When CuAuCa (space group Imm2, No. 44) is calculated with HSE06, the E_f is -0.46 eV per atom.

When MgNb₂Sc (space group P4/mmm, No. 123) is calculated with r²SCAN (remark: without LO-TO splitting), the highest phonon wavenumber at q = 0 (without LO–TO splitting) is 324 cm⁻¹.

We ran r²SCAN on Ca2N2H (space group C2/c) and found that its average volume per atom is 14.8 Å3/atom.

We ran LDA on AuNiTa₂ (space group P4mm, No. 99) (remark: doubtful: it includes the strain energy of another functional's geometry) and found that its E_f is -0.16 eV per atom.

We ran PET-OMat-S (machine-learned potential) on W₂InAlO₈ (space group P3̄m1, No. 164) and found that its average volume per atom is 17.3 Å3/atom.

We ran PBEsol on Au2InAlTe4 (space group I-4) and found that its frequency of the lowest Γ-point optical mode (negative values denote imaginary frequencies) is 22.37 cm⁻¹, its directionally averaged lattice thermal conductivity κL at 300 K is 0.628 W/mK, its 300 K lattice thermal conductivity (LTC) transverse to the c axis is 0.646 W/mK, its c-axis lattice thermal conductivity at 300 K is 0.593 W/mK and its average κL at 300 K (isotopically pure) is 0.628 W/mK.

We ran PBEsol+D3(BJ) on Zn₂CdMg₂Se₅ (space group R3m, No. 160) ((0001)-plane biaxial strain: +0.5%) and found that its calculated E_gap is 1.29 eV.

We ran r²SCAN on GaAgTe₂ (space group R3m, No. 160) (keeping the AgInTe₂ lattice) and found that its mean distance to the closest neighbouring atom is 2.705 Å and its mean distance between the gallium site and the 4 closest atoms is 2.804 Å.

When SnSrTeO₆ (space group P312, No. 149) is calculated with HSE06, the CBM effective mass is 0.42 m_e.

We ran r²SCAN on CoCa₂O₃ (space group P3̄m1, No. 164) (keeping the Ca₂MnO₃ lattice) (remark: doubtful: the run may have ended in a false, metastable or unconverged electronic or spin state) and found that its calculated E_gap is 0.00 eV.

When Li₇Ni (space group Fm3̄m, No. 225) (keeping the NiAg₇ lattice) is calculated with r²SCAN, the mean distance to the closest neighbouring atom is 2.852 Å and the mean distance between the lithium site and the 12 closest atoms is 2.852 Å.

When Rh₄Zr₄Zn₃Mg (space group I4mm, No. 107) (-2.4% strain along [001], no Poisson relaxation) is calculated with r²SCAN, the mean distance to the closest neighbouring atom is 2.698 Å, the shortest bond length from Zr to its first coordination sphere is 2.726 Å and the longest Zr bond length in the first coordination shell is 3.521 Å.